Simulation summary

saddle point for the gas-phase WOF₄ + HBr → WOBrF₃ + HF protonolysis reaction, reaction path with spin multiplicity 1 / ωB97X-D3(BJ) / interatomic distance R(W-F) of the cleaving bond: 2.09 Å / MBO(W–F) for the breaking bond: 0.51 / interatomic distance R(H-Br) of the cleaving bond: 1.73 Å / MBO(H–Br) for the breaking bond: 0.47 / length of the developing tungsten–bromine bond: 2.76 Å / Mayer bond order of the incipient W···Br bond: 0.51